First-principles data

formula	case	method	remark	gallium-71 quadrupolar coupling C_Q [MHz]
amorphous InGaZnO4 of low density (5.53 g/cm³)	Ga atom (bonded to 4 O; to 5 O without the defect; 3.08 Å from the defect) at an O vacancy holding one H (charge -1; as H on metal; the missing O was bonded to 2 In and 1 Ga; nearest metals In at 1.4 Å, In at 2.1 Å, Ga at 2.7 Å, Ga at 3.2 Å and Zn at 3.2 Å)	LAK on r2SCAN geometries	such values missed their lab check; a learned potential made the glass; it may ionize in a larger cell; metals trap two of the electrons, and in HSE06 such forms are almost never as stable as charge +1	13.6